Calculated properties

With DFT-LDA, we obtain for SiGe2P4 [P21/m] a formation energy per atom of 0.20 eV/atom.
With DFT (PBEsol), we obtain for spinel ZnGa2O4 [Fd-3m] a volume of 10.4 Å³ per atom.
Calculations on MoSe4Te4W3 [Pmm2] (under uniaxial strain of +2% in the [001] direction, other dimensions fixed) with DFT (PBEsol) yield a m_h* (harmonic average over directions) of 1.137 m_0.
With DFT (PBEsol), we obtain for MgO6Sn2Zn [R3] (under an applied pressure of 4 GPa) a calculated E_g of 2.02 eV.
Calculations on AuCuIn [P3m1] with MACE-MPA-0 (machine-learned potential) yield a C11 of 131.4 GPa, a C12 of 84.28 GPa, a C13 of 61.32 GPa, a C33 of 52.61 GPa and a C44 of -0.05 GPa.
Calculations on La2NbO8Ta [C2] (-1.5% (100) biaxial strain) with DFT (PBEsol) yield a calculated E_g of 3.73 eV.
Calculations on NiCo2S4 [Fd-3m] with DFT (PBEsol) yield an electronic density of states near the Fermi level (within about 0.4 eV) of 0.523 states/eV per atom.
Calculations on ordered MoS0.5Se1.5 [Pmn21] (-0.8% (001) biaxial strain) with r2SCAN+D3(BJ) yield a first-shell S bond distance (max.) of 2.401 Å and a (001) out-of-plane strain of 0.385 %.
With revPBE, we obtain for IrO8Ru2W [Imm2] (under an applied pressure of 10 GPa) a calculated E_g of 0.00 eV.
With MACE-MPA-0 (machine-learned potential), we obtain for Pb2ScNbO6 (PSN) [Amm2] a volume of 14.5 Å³ per atom.
With hybrid DFT (HSE06), we obtain for Y2Cl3Br3 [Pm] (on the lattice of La2Cl3Br3) a calculated E_g of 4.85 eV.
Calculations on ordered W0.5Mo0.5Al5 [P312] (-2% (0001) biaxial strain) with DFT (PBEsol) yield an electronic density of states near the Fermi level (within about 0.4 eV) of 0.189 states/eV per atom, a strain-induced change in total energy of 11.91 meV/atom and a mean in-plane stress (negative in compression) of -6.478 GPa.
With rev-vdW-DF2, we obtain for SiSeI2 [C2/m] (on the lattice of SiSeBr2) an average nearest-neighbor distance of 2.500 Å and a mean first-shell distance at the I site of 2.711 Å.
Calculations on cubic spinel cadmium dichromium tetraoxide (FM ordering) with DFT (PBE) (remark: doubtful: it includes the strain energy of another functional's geometry) yield a formation energy per atom of -1.83 eV/atom.
With DFT (PBEsol), we obtain for BC2GaNa2 [P-6m2] a mass density of 3.348 g/cm³, an average nearest-neighbor distance of 2.124 Å, a lattice parameter a of 3.166 Å, a length of lattice vector c of 8.603 Å and an avg. NN distance at the Na site (12 neighbors) of 2.824 Å.
Calculations on L12 Al3Lu (cell parameters taken from LuGa3) with DFT (PBE) yield a bulk modulus B of 73 GPa.